First-principles data

With AM05, we obtain for a (110)-oriented cubic Sc2PdAg surface (Fm-3m) (thickness t = 9.4 Å) a surface energy γ of 1.37 J m⁻². Calculations on a (10-10)-oriented rhombohedral MgSc2Hf surface (R-3m) (thickness t = 3.7 Å) with r2SCAN+SOC (remark: doubtful: it includes the strain energy of another functional's geometry) yield a surface energy γ of 1.30 J m⁻². Calculations on the (11-20) surface of Co3Al (P-6m2) (5.1 Å film) with r2SCAN meta-GGA (remark: doubtful: it includes the strain energy of another functional's geometry) yield a surface energy γ of 2.09 J m⁻². Calculations on the (100) surface of CaCo2P2 (P4/nmm) (15.4 Å film) with BEEF-vdW (remark: doubtful: it includes the strain energy of another functional's geometry) yield a surface energy γ of 1.07 J m⁻².